Calculated properties

At the r2SCAN meta-GGA level, Cs2AuO [No. 58] shows a formation enthalpy of -0.88 eV per atom. At the r2SCAN meta-GGA level, FeNiAs [No. 129] shows a formation enthalpy of -0.13 eV per atom. At the DFT (PBE) level, delafossite AgFeO2 [R-3m] shows a formation enthalpy of -0.80 eV per atom. At the r2SCAN meta-GGA level, La2RhTl8 [P4/mmm] shows a formation enthalpy of -0.35 eV per atom. At the r2SCAN meta-GGA level, Yb2NiCu [No. 38] shows a formation enthalpy of -0.24 eV per atom. At the r2SCAN meta-GGA level, Sr3Cr2W2O12 [P-4m2] shows a formation enthalpy of -2.78 eV per atom. According to r2SCAN+U, TlCrO3 [No. 62] has a formation enthalpy of -1.61 eV per atom. At the r2SCAN meta-GGA level, RhIrO4 [No. 35] shows a formation enthalpy of -0.98 eV per atom. According to r2SCAN meta-GGA, BaV2O4 [P21/m] has a formation enthalpy of -2.77 eV per atom. According to r2SCAN meta-GGA, CoHfGeTe2 [P4/nmm] has a formation enthalpy of -0.45 eV per atom. According to r2SCAN+rVV10, K2SnBr6 [No. 58] has a formation enthalpy of -1.28 eV per atom. Experiment gives K2SnBr6 (phase not stated) a formation enthalpy of -1218 kJ/mol (298 K). According to r2SCAN meta-GGA, NaBiTe2 [No. 166] has a formation enthalpy of -0.65 eV per atom. At the r2SCAN meta-GGA level, LaGdI6 [No. 146] shows a formation enthalpy of -1.69 eV per atom. At the HSE06 hybrid DFT level, Ra4TiSi3O12 [P1] shows a formation enthalpy of -3.04 eV per atom. According to r2SCAN meta-GGA, Sc2Fe2Ir4B [No. 123] has a formation enthalpy of -0.53 eV per atom. At the r2SCAN0 level, CsPO2F2 [No. 62] shows a formation enthalpy of -2.78 eV per atom.